DFT results

Mg4Pd2GaAl (P-6m2), (11-20) surface, 6.6 Å film / HSE06 hybrid DFT / vacuum work function 4.02 eV
Ag2BrCl3 (Pm), two-dimensional (2D) nanosheet, number of layers: 5 / HSE06+D3(BJ) (remark: doubtful) / vacuum work function 7.22 eV
TiRhCoZn (F-43m), (110) surface, 6.2 Å film / HISS / vacuum work function 4.23 eV
Ti4CoGe3 (I4/mcm), (101) slab, 6.6 Å thin film / HSE06 hybrid DFT / vacuum work function 3.86 eV